First-principles data

Calculations on wurtzite AlN with 8.33% Sc on the cation sublattice ((0001) film, +1% biaxial strain, one Al44Sc4N48 SQS, single-domain) with LDA (remark: not checked against measurements) yield a stiffness matrix element C11 of 354 GPa, a stiffness matrix element C12 of 137 GPa, a stiffness matrix element C13 of 122 GPa, a stiffness matrix element C33 of 285 GPa and a stiffness matrix element C44 of 115 GPa.
With GGA-PBEsol, we obtain for cation-codoped polar orthorhombic ZrO2 containing Y (3.12% of cation sites) and V (3.12% of cation sites) (fully relaxed, one Zr30YVO64 special quasirandom structure (SQS), single-domain, x_1 along the long axis and x_3 along P, with P referenced to fluorite) (remark: not checked against measurements) a stiffness matrix element C11 of 312 GPa, a stiffness matrix element C22 of 356 GPa, a stiffness matrix element C33 of 352 GPa, a stiffness matrix element C23 of 120 GPa, a stiffness matrix element C13 of 98 GPa and a stiffness matrix element C12 of 122 GPa.